Within GGA-PBEsol, sinoite (Si₂N₂O) (+2% axial strain along [001] at fixed cross-section) is found to have a ⟨dNN⟩ of 1.675 angstrom, a smallest first-neighbour distance of nitrogen of 1.736 angstrom and a maximum first-shell N–neighbour separation r_max of 1.741 angstrom.